Computed values

Task: estimate the SevenNet-0 (machine-learned potential) result for TiSiN2O [Cc, No. 9] (uniaxial strain ∥ [001]: -0.5%).
Answer: strain energy 0.136 meV atom⁻¹ and stress along the uniaxial loading direction (positive for tension) -0.597 GPa